formula; system; functional; remark; result
hydroxylated monoclinic ZrO2(-111) with 4.5 bridging OH nm⁻²; "reaction O-H* + MoO2Cl2 → O-MoO2Cl* + HCl at a full inhibitor layer of trimethoxy(propyl)silane (bound by Si(nPr)(OMe)3 + H* → SiC5H13O2* + CH4O; 2.3 per nm²), lateral cell area 1.33 nm², under 10 Pa of gas"; transition-state theory on ωB97M-V//r2SCAN+rVV10; "not checked against measurements; no saddle was found; the products lie above the transition state; with estimated vibrations"; log10 of the reactive uptake coefficient at 400 °C -7.9
ZnCl2 + SiCl3 → ZnCl + SiCl4 (abstraction, gas phase); -; transition-state theory with Eckart tunneling on ωB97M-V//ωB97X-D3(BJ); -; "log10(k_∞/k_coll) at 100 °C -6.5; log10(k_∞/k_coll) at 200 °C -6.1; log10(k_∞/k_coll) at 300 °C -5.8; log10(k_∞/k_coll) at 400 °C -5.6"